| crystal | symmetry | case | method | remark | min. optical phonon freq. at Γ (imag. as negative) [cm-1] |
|---|---|---|---|---|---|
| trigonal Al₂Ni | P3̄m1, No. 164 | - | rVV10 | doubtful: differences from other cells or methods may come from unequal k-meshes, smearings or other settings | 165.3 |
| rhombohedral AlInPSb | R3m, No. 160 | on the lattice of InAlAsSb | SevenNet-0 (machine-learned potential) | - | 61.79 |